Calculations on niobium monoxide [Pm-3m, No. 221] with r2SCAN yield a density of 7.23 g/cm³, a cohesive energy of 6.83 eV/atom and a states at Fermi level of 0.347 per eV per atom. When NbO (Pm-3m) is measured, the density is 7.3 g/cm³ (cubic, theoretical density) and the cohesive energy is 7.3 eV per atom (heat of atomization of crystalline solid).
Calculations on Hf2LaN10Ta2Y3 [P1, No. 1] with r2SCAN yield a bulk modulus of 183 GPa.